DFT results

Task: estimate the HSE06@PBE result for a ferroelectric lithium niobate(11-20) slab (slab thickness = 5.1 Å).
Answer: calculated band-gap energy 5.5 eV
Experimentally, bulk LiNbO3 (trigonal, R3c) has a band gap of 4.0 eV.

Q: What does PBE+D3(BJ) give for an Al2Ga3As3Sb2(11-20) slab [R3m] (slab thickness = 6.2 Å) (remark: doubtful: the gap is so narrow that the bands may be crossed or inverted)?
A: The calculated band-gap energy is 0.1 eV.